Simulation summary

At the r2SCAN meta-GGA level, λ-manganese dioxide shows a heat of formation of -1.9 eV/atom. In the lab, MnO2 (phase not stated) shows a formation enthalpy of -518 kJ/mol (298 K).